DFT results

Crystal  Case  Theory  Remark  Formation energy from the H-passivated site (charge +1) [eV]  Formation energy from the H-passivated site (charge 0) [eV]  Formation energy from the H-passivated site (charge -1) [eV]
SiO2 on Si(001)  Si dangling bond (backed by three Si, a centre of the Pb family) near the interface, 1.0 Å into the Si from interface 1, Fermi level at the VBM of Si, against H2 molecules  hybrid DFT (HSE06)  one site in one model; not checked against measurements  1.54  1.23  2.00